Simulation summary

| Compound | Space group | Case | Method | Remark | Result |
|---|---|---|---|---|---|
| trigonal Al3 Ca3 O14 Sn2 V1 | P321 | - | PBEsol | doubtful | electron band mass 2.22 m_e |
| tetragonal Ba1 Ca1 Pt1 | P4/nmm | - | PET-MAD-S 1.6 (machine-learned potential) | - | isotropic shear modulus μ (Hill approximation) 14.63 GPa; VRH Young's modulus 38.95 GPa; elastic constant C11 59.24 GPa; elastic constant C12 25.44 GPa; elastic constant C13 32.20 GPa; elastic constant C33 48.16 GPa |
| monoclinic naphthalene (C₁₀H₈) | P2₁/c | at 1 gigapascals | r²SCAN+D3(BJ) | - | minimum optical phonon frequency ω_min at the Γ point (imaginary modes negative) 72.98 cm⁻¹ |
| monoclinic Ag1 Cl1 Ga2 S3 | Cm | - | r2SCAN | doubtful | harmonic average of the effective mass of holes over crystal directions 1.045 m_e |